formula & case & functional & remark & result \\
\hline
glassy InGaZnO$_4$ & Ga atom (bonded to 4 O; 2.36 Å from the defect) at an O vacancy (charge +2; the missing O was bonded to 1 In, 1 Ga and 1 Zn; nearest metals In at 2.1 Å, Zn at 2.2 Å, Ga at 2.4 Å, Zn at 2.9 Å and Zn at 3.0 Å) & LAK on r²SCAN geometries & such values missed their lab check; a learned potential made the glass & quadrupole coupling C_Q of ⁷¹Ga 21.5 MHz \\
amorphous In-Ga-Zn oxide (In:Ga:Zn = 2:1:1) & Ga atom (bonded to 4 O at 1.81 to 1.88 Å), defect-free, quenched sample 1 & r²SCAN with semicore states & such values missed their lab check; a learned potential made the glass & quadrupole coupling C_Q of ⁷¹Ga 12.3 MHz \\
amorphous Ga2O3 & Ga atom (bonded to 4 O; 3.05 Å from the defect) at an O vacancy (charge +2; the missing O was bonded to 3 Ga; nearest metals Ga at 2.0 Å, Ga at 2.1 Å, Ga at 2.7 Å, Ga at 3.0 Å and Ga at 3.0 Å) & DFT-r2SCAN & such values missed their lab check; a learned potential made the glass & quadrupole coupling C_Q of ⁷¹Ga 11.7 MHz; field-gradient asymmetry η 0.85 \\
amorphous In-Ga-Zn oxide (In:Ga:Zn = 4:1:1) & Ga atom (bonded to 5 O; 3.94 Å from the defect) at an O vacancy holding two H (charge +2; as one H on metal and a hydroxyl; the missing O was bonded to 2 In, 1 Ga and 1 Zn; nearest metals In at 1.6 Å, Ga at 2.4 Å, In at 2.5 Å, Zn at 2.8 Å and In at 3.7 Å) & DFT-r2SCAN & such values missed their lab check; a learned potential made the glass & quadrupole coupling C_Q of ⁷¹Ga 12.6 MHz; field-gradient asymmetry η 0.88 \\